DFT (r2SCAN) run on NbVMo3 (space group Cmcm) finished: C11 = 352 GPa, C12 = 148 GPa, C13 = 215 GPa, C22 = 424 GPa, C23 = 146 GPa, C33 = 349 GPa
r2SCAN+rVV10 run on monoclinic S4SiTl4 (space group Cc) finished: C11 = 31.2 GPa, C12 = 15.5 GPa, C13 = 22.9 GPa, C22 = 34.3 GPa, C23 = 16.9 GPa, C33 = 34.1 GPa
DFT (r2SCAN) run on tetragonal intermetallic SrMg2Au2 (space group I4/mmm) finished: C11 = 72.0 GPa, C12 = 44.3 GPa, C13 = 47.0 GPa, C33 = 93.5 GPa, C44 = 22.0 GPa, C66 = 21.3 GPa
DFT (r2SCAN) run on monoclinic Al2Li2N8OSr4Ta2 (space group P21/c) finished: C46 = -1.4 GPa
r2SCAN+rVV10 run on triclinic As4CuH10O16 (space group P-1) finished: C11 = 93.6 GPa, C12 = 26.7 GPa, C13 = 21.5 GPa, C22 = 69.9 GPa, C23 = 22.1 GPa, C33 = 58.6 GPa
r2SCAN+rVV10 run on monoclinic iron niobium selenide (FeNb2Se6) (space group C2/m) finished: C46 = -6.9 GPa
r2SCAN+rVV10 run on NbPCl10 (space group P-1) finished: C45 = 2.2 GPa, C46 = 0.0 GPa, C56 = -0.2 GPa
DFT (r2SCAN) run on L10 CoNi (space group P4/mmm) finished: C11 = 465 GPa, C12 = 58.0 GPa, C13 = 156 GPa, C33 = 348 GPa, C44 = 146 GPa, C66 = 17.7 GPa
DFT (r2SCAN) run on beta-AlCaF5 finished: C46 = 8.7 GPa
DFT (r2SCAN) run on monoclinic iron rhodium selenide (FeRh2Se4) (space group Cm) finished: C46 = -4.0 GPa
DFT (r2SCAN) run on montebrasite (AlHLiO5P) finished: C44 = 92.5 GPa, C55 = 81.5 GPa, C66 = 66.6 GPa, C14 = -0.3 GPa, C15 = 3.7 GPa, C16 = -4.1 GPa
DFT (r2SCAN) run on trigonal lanthanum magnesium zinc germanide (LaMgZn2Ge2) (space group P-3m1) finished: C11 = 107 GPa, C12 = 64.3 GPa, C13 = 52.4 GPa, C33 = 107 GPa, C44 = 52.7 GPa, C14 = 18.9 GPa
DFT (r2SCAN) run on C15 CaIr2 (space group Fd-3m) finished: C11 = 257 GPa, C12 = 142 GPa, C44 = 86.1 GPa
DFT (r2SCAN) run on monoclinic barium strontium tin oxide (BaSr3Sn4O12) (space group Pm) finished: C44 = 89.2 GPa, C55 = 62.2 GPa, C66 = 89.9 GPa, C15 = 1.2 GPa, C25 = 9.0 GPa, C35 = 1.0 GPa
DFT (r2SCAN) run on monoclinic FHoO3Se (space group P21/c) finished: C46 = -4.6 GPa
DFT (r2SCAN) run on monoclinic molybdenum nickel phosphide (Mo2NiP3) (space group C2/m) finished: C46 = -26.3 GPa
r2SCAN+rVV10 run on monoclinic NiS2Se4Ta2 (space group C2/m) finished: C11 = 41.2 GPa, C12 = 11.4 GPa, C13 = 20.9 GPa, C22 = 177 GPa, C23 = 28.7 GPa, C33 = 159 GPa
DFT (r2SCAN) run on hexagonal intermetallic CaCu2Al (space group P63/mmc) finished: C11 = 165 GPa, C12 = 50.5 GPa, C13 = 16.9 GPa, C33 = 88.6 GPa, C44 = 17.0 GPa
DFT (r2SCAN) run on VCoRuIr (space group Pmmm) finished: C11 = 380 GPa, C12 = 213 GPa, C13 = 234 GPa, C22 = 373 GPa, C23 = 203 GPa, C33 = 399 GPa
DFT (r2SCAN) run on monoclinic copper vanadium oxide (Cu2V2O7) (space group C2/c) finished: C44 = 51.4 GPa, C55 = 32.4 GPa, C66 = 13.7 GPa, C15 = -29.9 GPa, C25 = -31.8 GPa, C35 = -68.4 GPa
DFT (r2SCAN) run on tetragonal intermetallic Pd6SnBi2 (space group I4mm) finished: C11 = 139 GPa, C12 = 97.1 GPa, C13 = 84.2 GPa, C33 = 123 GPa, C44 = 28.9 GPa, C66 = 54.2 GPa
DFT (r2SCAN) run on hexagonal intermetallic ErZnIn (space group P63/mmc) finished: C11 = 157 GPa, C12 = 48.1 GPa, C13 = 47.0 GPa, C33 = 91.2 GPa, C44 = 58.1 GPa
r2SCAN+rVV10 run on monoclinic BF3H2O (space group P21/c) finished: C46 = 1.0 GPa
DFT (r2SCAN) run on Zr3CoN (space group Cmcm) finished: C11 = 299 GPa, C12 = 97.1 GPa, C13 = 93.0 GPa, C22 = 263 GPa, C23 = 101 GPa, C33 = 287 GPa